Computed values

At the HSE06 hybrid DFT level, ZnBe2Te3 (#169) shows a calculated minimum direct band gap of 3.00 eV. At the r2SCAN meta-GGA level, Li29Zn2O(CN2)15(NH2) (Cm) shows a shear modulus G of 16 GPa and a Young's modulus of 42 GPa. According to r2SCAN+rVV10, Hg6SiAs2Te2F6 (#156) has a formation energy of -1.43 eV atom⁻¹. According to RPA, on RPBE's structures, the (0001) facet of Nb2Au2C (#164) (sites: 2) has a RPA adsorption energy of CO of -0.41 eV.